First-principles data

* tantalum(III) nitride in P-6m2, oxygen interstitial migration: DFT-r2SCAN (remark: not checked against measurements; a lower path may have been missed) migration barrier for 3D diffusion without ZPE correction 5.04 eV, 3D migration energy barrier Em with zero-point correction 4.98 eV
* elemental rhodium in Fm-3m, phosphorus interstitial migration: DFT-r2SCAN (remark: not checked against measurements; the small cell strains the saddle, raising its energy) migration barrier for 3D diffusion without ZPE correction 2.12 eV, 3D migration energy barrier Em with zero-point correction 2.10 eV
* gold in Fm-3m, oxygen interstitial migration: r2SCAN+rVV10 on rescaled r2SCAN geometries (remark: the same calculation in r2SCAN missed its lab check on diffusivities) migration barrier for 3D diffusion without ZPE correction 0.54 eV, 3D diffusion barrier with r2SCAN zero-point correction 0.52 eV
* titanium monoaluminide in P4/mmm, carbon interstitial migration: RPBE on rescaled r2SCAN geometries (remark: not checked against measurements; run without spin, though r2SCAN would give the crystal moments; reaching this path from the most stable site may cost more) migration barrier for 3D diffusion without ZPE correction 2.46 eV, 3D diffusion barrier with r2SCAN zero-point correction 2.42 eV